HgMnTe2 (space group R-3m), noncoplanar tetrahedral spin state | DFT-PBEsol | density of electronic states g(E) within roughly 0.4 eV on either side of the Fermi level 0.592 states/eV per atom | maximum site-projected spin moment 2.931 μB
TaSi2 (space group Pnma), on the lattice of MoSi2 | MS0 | density of electronic states g(E) within roughly 0.4 eV on either side of the Fermi level 0.441 states/eV per atom
TaHf3S2Te5Se (space group Pm), +3% biaxial strain in (010), no Poisson relaxation | DFT-r2SCAN | density of electronic states g(E) within roughly 0.4 eV on either side of the Fermi level 0.383 states/eV per atom
Ti4BC (space group Imma) | AM05 | density of electronic states g(E) within roughly 0.4 eV on either side of the Fermi level 0.706 states/eV per atom
WNb2Si3C6 (space group P3m1), [11-20]–[0001] shear strain: +6.75% | DFT-r2SCAN (remark: doubtful: the average over energy may be far from the value at the Fermi level itself, and can even change the other way) | density of electronic states g(E) within roughly 0.4 eV on either side of the Fermi level 0.356 states/eV per atom
Y3As2Bi (space group P-3m1), P3m1 order with 17% unlike pairs | DFT (LDA) (remark: doubtful: a label or description may not fit the structure that was computed) | density of electronic states g(E) within roughly 0.4 eV on either side of the Fermi level 0.178 states/eV per atom
Pt12Mo (space group Im-3) | PBEsol+SOC | density of electronic states g(E) within roughly 0.4 eV on either side of the Fermi level 1.084 states/eV per atom
NiCo5Te8 (space group F-43m) | MS0 | density of electronic states g(E) within roughly 0.4 eV on either side of the Fermi level 0.584 states/eV per atom
InSb (space group Cmcm), ε_biax = +1% in the (100) plane | DFT (LDA) | density of electronic states g(E) within roughly 0.4 eV on either side of the Fermi level 0.399 states/eV per atom | strain energy per atom 2.033 meV per atom | direction-averaged in-plane stress σ_ip (positive for tension) 1.115 GPa
VTiO4 (space group I4_1md), ε = +2% along [100], all other strain components zero | DFT-r2SCAN | density of electronic states g(E) within roughly 0.4 eV on either side of the Fermi level 0.270 states/eV per atom | spin polarization near E_F 99.76 % | maximum site-projected spin moment 1.188 μB | applied uniaxial stress (σ > 0 for tension) 7.215 GPa
AlRe8Ti3 (space group P3m1), ε_biax = -1.5% in the (0001) plane | SOGGA (remark: doubtful: the average over energy may be far from the value at the Fermi level itself, and can even change the other way) | density of electronic states g(E) within roughly 0.4 eV on either side of the Fermi level 0.802 states/eV per atom
Yb6TaO12 (space group R-3) | DFT-PBEsol | density of electronic states g(E) within roughly 0.4 eV on either side of the Fermi level 0.500 states/eV per atom
Sn2Fe (space group Fddd), AFM stacking of FM (010) layers | OFR2 | density of electronic states g(E) within roughly 0.4 eV on either side of the Fermi level 0.692 states/eV per atom | maximum site-projected spin moment 1.544 μB; vs expt.: Sn2Fe (tetragonal, I4/mcm): ordered moment = 1.6 μB (for Fe, neutron diffraction)
ordered Mo0.5W2.5Ir2Ni (space group Cm), ε_biax = +2.4% in the (001) plane | SOGGA | density of electronic states g(E) within roughly 0.4 eV on either side of the Fermi level 0.782 states/eV per atom
AlB5N3Sb3 (space group Amm2), on the lattice of AlB5N3As3 | OFR2 (remark: doubtful) | density of electronic states g(E) within roughly 0.4 eV on either side of the Fermi level 0.254 states/eV per atom
Os4O5 (space group Cmcm) | DFT-r2SCAN | density of electronic states g(E) within roughly 0.4 eV on either side of the Fermi level 0.558 states/eV per atom